Simulation summary

Compound & Symmetry & System & Functional & Remark & Surface formation energy [J m⁻²] & experiment \\
\hline
cubic NbWMo$_2$ & F$\bar{4}$3m & (110) surface, 4.5 Å film & HISS & doubtful: it includes the strain energy of another functional's geometry & 3.3 & - \\
hexagonal TaCo$_6$Ge$_6$ & P6/mmm & (10$\bar{1}$1) surface, 3.7 Å film & r2SCAN meta-GGA & - & 1.5 & - \\
orthorhombic YPd$_6$Zn$_5$ & Cmmm & (010) surface, 12.3 Å film & PET-MAD-S 1.6 (machine-learned potential) & - & 1.4 & - \\
tetragonal HfGeO$_4$ & I4$_1$/amd & (100) surface, 10.0 Å film & MACE-MPA-0 (machine-learned potential) & - & 0.8 & - \\
Cs2KIrH6 & Fm-3m & (110) surface, 12.4 Å film & HSE06 hybrid DFT & - & 0.3 & - \\
tetragonal Zr$_2$Ag$_3$ & P4/nmm & (100) surface, 5.2 Å film & mBEEF & doubtful: it includes the strain energy of another functional's geometry & 1.5 & - \\
orthorhombic SrAu$_2$SnS$_4$ & I222 & (100) surface, 16.2 Å film & PBEsol+D3(BJ) & doubtful: it includes the strain energy of another functional's geometry & 0.8 & - \\
InGeTe3 & P21/m & (100) surface, 11.1 Å film & SOGGA & doubtful: it includes the strain energy of another functional's geometry & 0.2 & - \\
tetragonal Zr$_2$Ta$_3$C$_5$ & I4/mmm & (001) surface, 11.3 Å film & MACE-MPA-0 (machine-learned potential) & - & 1.8 & - \\
orthorhombic Sc$_2$Ru$_3$In & Cmmm & (100) surface, 8.8 Å film & PET-OMAD-S (machine-learned potential) & - & 2.0 & - \\
Mg4Pd2GaAl & P-6m2 & (11-20) surface, 8.8 Å film & DFT (PBEsol) & - & 1.2 & - \\
orthorhombic Mn$_6$Ga$_5$Al & Cmmm & (010) surface, 17.1 Å film & DFT (PBEsol) & - & 1.8 & - \\
hexagonal Pt$_2$Zn$_4$AlSi & P$\bar{6}$m2 & (11$\bar{2}$0) surface, 4.2 Å film & PET-OMAD-S (machine-learned potential) & - & 1.3 & - \\
tetragonal BaAu$_2$InSn & P4/nmm & (110) surface, 9.8 Å film & PET-MAD-S 1.6 (machine-learned potential) & - & 0.6 & - \\
orthorhombic Ta$_3$MoSi$_2$ & Fmm2 & (110) surface, 8.7 Å film & DFT-LDA & doubtful: it includes the strain energy of another functional's geometry & 2.8 & - \\
rhombohedral VMo$_6$ & R$\bar{3}$m & (0001) surface, 12.6 Å film & DFT (PBEsol) & - & 3.4 & - \\
monoclinic Au$_3$Cu$_2$ & C2/m & (001) surface, 13.4 Å film & optB88-vdW & doubtful: it includes the strain energy of another functional's geometry & 1.3 & Cu0.4Au0.6 (alloy): mean surface energy = 0.91 J/m² (1123 K) \\
tetragonal Y$_4$RuNi$_3$ & P4/mmm & (110) surface, 11.8 Å film & SOGGA & doubtful: it includes the strain energy of another functional's geometry & 1.5 & - \\
Ba2Al & P-62m & (10-10) surface, 15.2 Å film & r2SCAN meta-GGA & - & 0.4 & - \\
monoclinic Co$_2$PdNi$_3$ & C2/m & (100) surface, 8.2 Å film & EAM (force field) & - & 1.7 & - \\
chalcopyrite ZnSiSb$_2$ & - & (110) surface, 12.8 Å film & PET-OMAD-S (machine-learned potential) & - & 0.6 & - \\
tetragonal Li$_2$O & P4$_2$/mnm & (110) surface, 12.1 Å film & DFT-LDA & doubtful: it includes the strain energy of another functional's geometry & 0.8 & - \\
orthorhombic ZnGaNO & Pmc2$_1$ & (010) surface, 16.7 Å film & SevenNet-0 (machine-learned potential) & - & 1.2 & - \\
tetragonal Cs$_2$PbCl$_2$Br$_2$ & I4/mmm & (100) surface, 5.6 Å film & PET-OMAD-S (machine-learned potential) & - & 0.1 & - \\
hexagonal LuPtP & P$\bar{6}$m2 & (11$\bar{2}$0) surface, 6.1 Å film & PET-MAD-S 1.6 (machine-learned potential) & - & 1.6 & - \\
trigonal Ba$_3$FeSb$_2$O$_6$ & P$\bar{3}$m1 & (10$\bar{1}$0) surface, 15.0 Å film & r2SCAN meta-GGA & not the ground state & 0.5 & - \\
tetragonal Fe$_3$Co$_4$ & I4/mmm & (101) surface, 8.3 Å film & r2SCAN meta-GGA & doubtful: it includes the strain energy of another functional's geometry & 2.9 & - \\
orthorhombic CsO & Cmce & (110) surface, 15.9 Å film & HSE06 hybrid DFT & - & 0.2 & - \\
monoclinic Mn$_2$Fe & C2/c & (001) surface, 5.9 Å film & MEAM (force field) & - & 1.6 & - \\
orthorhombic MnFeB$_2$ & Amm2 & (010) surface, 5.8 Å film & r2SCAN meta-GGA & - & 3.3 & - \\
monoclinic Ga$_3$Al$_2$PAs$_4$ & Cm & (010) surface, 4.0 Å film & DFT (PBEsol) & - & 0.6 & - \\
Zr3AuC & Cmcm & (110) surface, 6.5 Å film & DFT (PBEsol) & - & 2.2 & - \\